With r2SCAN meta-GGA, we obtain for C on O's site next to a vacancy of O in monoclinic HfO2 (space group P21/c) (charge 0, on the O site with 3 Hf at 2.04 to 2.14 Å and the O site with 4 Hf at 2.14 to 2.25 Å) a Bader charge of one Hf atom 5.0 Å from the defect center of 2.65 e and a Bader charge of one O atom 5.1 Å from the defect center of -1.34 e.